GGA-PBEsol gives RuBiO3 in R3c a heat of formation of -1.04 eV per atom. AM05 gives NaRbHI in P4mm a heat of formation of -0.88 eV per atom. WC predicts that Ti2SnO6 in C222 has a heat of formation of -2.44 eV per atom. PBE+D3(BJ) predicts that AlInP2 in Cm (remark: doubtful: it includes the strain energy of another functional's geometry) has a heat of formation of -0.38 eV per atom. GGA-PBEsol predicts that Ga5Sb2P2As in Pm has a heat of formation of -0.21 eV per atom. MACE-MPA-0+D3(BJ) (machine-learned potential) gives Al3Ga2InAs6 in Cm a heat of formation of -0.34 eV per atom. SevenNet-0 (machine-learned potential) gives Sc2YLaO6 in Pmn2_1 a heat of formation of -3.57 eV per atom. MACE-MPA-0 (machine-learned potential) predicts that TaGe2 in P6222 has a heat of formation of -0.23 eV per atom. GGA-PBE gives InScFeS4 in Imma a heat of formation of -0.93 eV per atom. PBEsol+D3(BJ) gives Sb2SeTe2 in R3m a heat of formation of -0.16 eV per atom. r2SCAN meta-GGA gives PdSe (palladium(II) selenide) in P4_2/m (remark: doubtful: it includes the strain energy of another functional's geometry) a heat of formation of -0.39 eV per atom. SevenNet-0 (machine-learned potential) predicts that CoCuSi2 in Pmn21 (remark: doubtful: it relaxed to a cell whose proportions differ from the given one's by over 8%) has a heat of formation of -0.25 eV per atom.